Calculations on Sn3Ge2 in P4/mbm (+1% uniaxial strain along [110]) with GFN1-xTB (tight binding) yield a volume of 19 Å³ per atom.
Calculations on L12 Pt<sub>3</sub>Ti (+1% biaxial strain in the (110) plane, other dimensions held) with PBEsol (remark: doubtful: the k-mesh, or the interpolation on it, may be too coarse) yield a DOS within ~0.2 eV of E<sub>F</sub> of 0.370 states/eV per atom.
With PBE, we obtain for BiCr<sub>2</sub>O<sub>6</sub>Y in R3 (on the lattice of BiSbCr2O6) a largest single-site spin moment (m<sub>max</sub>) of 2.470 Bohr magnetons.
Calculations on Al<sub>3</sub>O<sub>6</sub>Ti in R3 with PBEsol yield a DOS within ~0.2 eV of E<sub>F</sub> of 0.526 states/eV per atom, a spin polarization ratio near the Fermi energy of 100 % and a largest single-site spin moment (m<sub>max</sub>) of 0.774 Bohr magnetons.
Calculations on NbO<sub>5</sub>Ta in P2/m with HSE06 yield a calculated minimum direct band gap of 4.111 eV.
Calculations on B<sub>7</sub>CCrNb in Pm with PBEsol yield a volume of 8 Å³ per atom.
Calculations on LiO<sub>5</sub>Ta<sub>2</sub> in Cmcm with LDA yield a ρ<sub>calc</sub> of 6.958 g/cc, a mean nearest-neighbour distance of 1.863 angstrom, a unit-cell edge length a of 3.977 angstrom, a lattice constant b of 9.523 angstrom, a unit-cell parameter c of 11.31 angstrom and a first-shell ⟨d⟩ at the Ta site of 1.752 angstrom.
With PBEsol, we obtain for Bi<sub>2</sub>O<sub>6</sub>PtSn in R-3 a DOS within ~0.2 eV of E<sub>F</sub> of 0.278 states/eV per atom.
With PBEsol, we obtain for CuPt-ordered In2PAs in R3m (remark: doubtful) a c<sub>44</sub> of 24.85 GPa, an isotropic Poisson ratio (VRH) of 0.295, an empirically estimated Vickers hardness of 4.198 GPa, a longitudinal wave speed c<sub>L</sub> in a polycrystal of 4.290 km/s, a v<sub>t</sub> (polycrystal) of 2.313 km/s and a Θ<sub>D</sub> (elastic) of 256.9 K.
With PBEsol, we obtain for Fe<sub>6</sub>NiPt in P4/mmm (+2% biaxial strain in the (001) plane) a unit-cell edge length a of 3.975 angstrom, a unit-cell parameter c of 5.986 angstrom, a ρ<sub>calc</sub> of 10.34 g/cc, a mean nearest-neighbour distance of 2.467 angstrom, a distance from iron to the closest atom in its first coordination shell of 2.445 angstrom and a maximum first-shell bond length around iron of 2.993 angstrom.
Calculations on MoReS<sub>2</sub>Te<sub>2</sub> in Imm2 (+1.2% biaxial strain in the (001) plane) with PBEsol yield a DOS within ~0.4 eV of E<sub>F</sub> of 0.433 states/eV per atom, an energy relative to the unstrained structure of 1.790 meV atom⁻¹ and an average in-plane normal stress (+ tensile, − compressive) of 0.912 GPa.
Calculations on ordered Si<sub>0.5</sub>Ge<sub>0.5</sub> in P6<sub>3</sub>mc (-3% biaxial strain in the (11-20) plane) with GFN1-xTB (tight binding) yield an energy relative to the unstrained structure of 18.79 meV atom⁻¹ and an average in-plane normal stress (+ tensile, − compressive) of -4.135 GPa.